Computed values

Q: What does DFT-PBEsol give for V2MnRu3 [P4/mmm] (remark: not the ground state)?
A: The mean atomic volume is 13.1 Å³/atom.

Task: estimate the evGW0@r2SCAN result for Sb2AsS2 [C2/m].
Answer: theoretical widest DOS gap near the Fermi level EF 0.697 eV and theoretical energy gap between occupied and unoccupied states 0.697 eV

Q: What does DFT-r2SCAN give for the (110) surface of InGaNAs [Pmc21] (6.6 Å film)?
A: The theoretical minimum direct band gap is 1.393 eV.

Task: estimate the HISS result for the (110) surface of Ti4Ru5Sn [P4/mmm] (6.5 Å film).
Answer: theoretical band-gap energy 0.00 eV

Task: estimate the r2SCAN+D3(BJ) result for a sheet of Ga2SeS [Cm] (1 layer).
Answer: cleavage energy 0.26 J/m^2

Task: estimate the PET-OMat-S (machine-learned potential) result for the (110) facet of Ca2LaY [P4mm] (film thickness 10.5 Å).
Answer: γ_surf 0.55 J/m^2

Task: estimate the DFT-PBEsol result for Ag4Au5Cu [P2/m] (remark: doubtful: the cell and its end members may not have kept one structure).
Answer: ΔH_mix relative to Ag9Cu (P2/m) and Au9Cu (P2/m) -60.78 meV atom⁻¹

Task: estimate the DFT-HSE06 result for the neutral Mo_{Li} defect (site 1 of 2) in LiMoS2 [P-1] (32-atom simulation cell, with respect to the elemental phases) (remark: doubtful: it includes the strain energy of another functional's geometry).
Answer: formation energy 3.36 eV

Task: estimate the N12 result for the (110) facet of RhPt5Pd4 [P4/mmm] (film thickness 7.8 Å).
Answer: work function 5.03 eV

Task: estimate the DFT-r2SCAN result for Cu substituting for Co in CoPt3 [Pm-3m] (1 in 8).
Answer: density of electronic states g(E) within roughly 0.4 eV on either side of the Fermi level 0.838 states/eV per atom, spin polarisation in the vicinity of the Fermi level -21.22 %, M_tot per cell 20.74 Bohr magnetons and highest spin moment of any atom 2.286 Bohr magnetons

Task: estimate the DFT-PBEsol result for the P_{O} defect (site 1 of 2) in La2PbTiO6 [R3] (1 in every 24 substituted).
Answer: theoretical widest DOS gap near the Fermi level EF 1.062 eV and theoretical energy gap between occupied and unoccupied states 0.414 eV

Q: What does rev-vdW-DF2 give for the (110) facet of Pd2AgSn [Fm-3m] (film thickness 9.0 Å) (remark: doubtful: it includes the strain energy of another functional's geometry)?
A: The γ_surf is 1.07 J/m^2.

Q: What does DFT-HSE06 give for O substituting for N (site 1 of 4) in GaAl4BN6 [P3] (1 in 18)?
A: The theoretical widest DOS gap near the Fermi level EF is 3.761 eV, the theoretical energy gap between occupied and unoccupied states is 1.063 eV, the M_tot per cell is 1 Bohr magnetons and the highest spin moment of any atom is 0.221 Bohr magnetons.

Task: estimate the evGW0@r2SCAN result for Ag4SiGeSe2Te4 [Cm].
Answer: theoretical band-gap energy 0.86 eV

Q: What does r2SCANh give for the P_{O} defect (site 1 of 4) in Zr2TiGeO8 [Cmm2] (1 in every 16 substituted)?
A: The theoretical widest DOS gap near the Fermi level EF is 1.940 eV, the theoretical energy gap between occupied and unoccupied states is 1.940 eV, the M_tot per cell is 1 Bohr magnetons and the highest spin moment of any atom is 0.409 Bohr magnetons.

Q: What does DFT-r2SCAN give for the neutral Cu_{i} defect in Sr2Cu3Se2O2 [I4/mmm] (supercell of 36 atoms)?
A: The maximum host-atom displacement Δr_max is 0.785 angstrom.

Q: What does DFT-PBEsol give for the (001) facet of BaPtAl2 [Cmcm] (film thickness 3.7 Å)?
A: The density of electronic states g(E) within roughly 0.2 eV on either side of the Fermi level is 0.866 states/eV per atom.

Task: estimate the DFT-HSE06 result for the (010) facet of TlHfSe2Cl [P21/m] (film thickness 11.3 Å).
Answer: theoretical minimum direct band gap 2.435 eV

Task: estimate the BEEF-vdW result for the (0001) facet of Mg3Ag2Ga4Al2 [P-3m1] (film thickness 12.2 Å) (remark: doubtful).
Answer: work function 4.25 eV

Task: estimate the DFT-PBEsol result for a (001)-cut slab of LaPdGe2 (t ≈ 9 Å, outermost La atoms replaced with Lu).
Answer: average distance from each atom to its closest neighbor 2.632 angstrom, separation of the outermost nuclei along the surface normal 6.758 angstrom and shortest interatomic distance between a substituted site and the remainder of the film 2.978 angstrom

Q: What does DFT-HSE06 give for YbCoIn5 [P4/mmm] (remark: doubtful)?
A: The density of electronic states g(E) within roughly 0.4 eV on either side of the Fermi level is 0.361 states/eV per atom.

Q: What does vdW-DF-C09 give for the Al_{Ga} defect in Zr5Co2Ga [I4/mcm] (1 in every 4 substituted)?
A: The density of electronic states g(E) within roughly 0.4 eV on either side of the Fermi level is 1.182 states/eV per atom.

Task: estimate the DFT-HSE06 result for normal spinel magnesium orthostannate.
Answer: polycrystalline longitudinal elastic wave velocity vl 7.297 km/s, vt (polycrystal) 3.926 km/s and Debye temperature (elastic) 582.9 K
Experiment gives it a longitudinal speed of sound of 6.83 km/s (spinel, polycrystal) and a transverse speed of sound of 3.91 km/s (spinel, polycrystal).

Q: What does DFT-r2SCAN give for the (11-20) facet of CdZn2S3 [R3m] (film thickness 3.9 Å)?
A: The theoretical band-gap energy is 3.08 eV.